{"compound": "Hf2N4Si", "space_group": "Pm, No. 6", "system": "fixed Ge2SiN4 cell", "method": "DFT (LDA)", "nearest-neighbor distance averaged over all atoms [Å]": 1.815, "Hf-site bond length averaged over the 4 nearest neighbours [Å]": 1.976}
{"compound": "HfZrTa2Se8", "space_group": "P2/m", "system": "+4.5% biaxial strain in the (001) plane, other dimensions held", "method": "r²SCAN+D3(BJ)", "nearest-neighbor distance averaged over all atoms [Å]": 2.643, "shortest Zr nearest-neighbour distance [Å]": 2.709, "distance from zirconium to the furthest atom in its first coordination sphere [Å]": 2.728}
{"compound": "BN2Sc", "space_group": "P3m1, No. 156", "system": "fixed AlBN2 cell", "method": "rev-vdW-DF2", "nearest-neighbor distance averaged over all atoms [Å]": 1.755, "average Sc-site bond length (first coordination sphere) [Å]": 1.929}
{"compound": "ordered Ge0.5Si0.5O2", "space_group": "Cmmm, No. 65", "system": "fixed SnSiO4 cell", "method": "DFT-PBEsol", "nearest-neighbor distance averaged over all atoms [Å]": 1.893, "Ge-site bond length averaged over the 6 nearest neighbours [Å]": 1.976}
{"compound": "1T-Te2Ti", "system": "fixed ZrTe2 cell", "method": "PBE+D3(BJ)", "nearest-neighbor distance averaged over all atoms [Å]": 2.792, "Ti-site bond length averaged over the 6 nearest neighbours [Å]": 2.792}
{"compound": "ordered PtGe0.25Si0.75", "space_group": "Pm, No. 6", "system": "(100) biaxial strain, ε∥ = -3.6%, ε⊥ = 0", "method": "DFT (r2SCAN)", "nearest-neighbor distance averaged over all atoms [Å]": 2.407, "shortest Pt nearest-neighbour distance [Å]": 2.389, "distance from platinum to the furthest atom in its first coordination sphere [Å]": 3.011}
{"compound": "GeS", "system": "2D sheet, uniaxially strained in-plane by +2.4%, normal to a shortest lattice vector, remaining dimensions unchanged", "method": "DFT-PBEsol", "nearest-neighbor distance averaged over all atoms [Å]": 2.376, "thickness between the outermost atoms [Å]": 2.441, "shortest S nearest-neighbour distance [Å]": 2.376, "distance from sulfur to the furthest atom in its first coordination sphere [Å]": 2.498}
{"compound": "Pb2S2SnTe", "space_group": "Immm, No. 71", "system": "(001) biaxial strain, ε∥ = -4.5%, ε⊥ = 0", "method": "DFT-PBEsol", "nearest-neighbor distance averaged over all atoms [Å]": 2.852, "shortest Sn nearest-neighbour distance [Å]": 2.808, "distance from tin to the furthest atom in its first coordination sphere [Å]": 2.888}